formula  case  method  remark  log10 of the rate of crossing the barrier in s⁻¹ (from the gas at 1 Torr, per free site, 25 °C)  log10 of the rate of crossing the barrier in s⁻¹ (from the gas at 1 Torr, per free site, 250 °C)  log10 of the rate of crossing the barrier in s⁻¹ (from the gas at 1 Torr, per free site, 600 °C)  log10 of the rate constant of crossing the barrier in s⁻¹ (from the adsorbed state, 25 °C)  log10 of the rate constant of crossing the barrier in s⁻¹ (from the adsorbed state, 250 °C)  log10 of the rate constant of crossing the barrier in s⁻¹ (from the adsorbed state, 600 °C)
silicon (100) surface in the 2×1 reconstruction with one fluorine atom at each end of every dimer  etch step (*Si)2SnF2 + HF(g) → (*Si)SnF3 + *SiH (HF breaking the Sn-Si back bond; once the site has reacted with 1 F2; Sn in place of the reacting Si atom), 1.18 nm² surface cell  transition-state theory on HSE06-D3(BJ)//r2SCAN+rVV10 with a CCSD(T) cluster correction  r2SCAN+rVV10 missed its lab check on barriers  -21.8  -11.2  -5.4  -17.1  -4.5  2.3
hydroxylated (101) face of α-cristobalite (SiO<sub>2</sub>) bearing 4.9 Q³ silanols per nm²  etch step (*O)3SiBr + HF(g) → (*O)3SiF + HBr(g) (HF replacing Br), 1.63 nm² surface cell  transition-state theory on HSE06-D3(BJ)//r2SCAN+rVV10 with a CCSD(T) cluster correction  r2SCAN+rVV10 missed its lab check on barriers  -19.7  -10.2  -5.1  -17.3  -4.6  2.2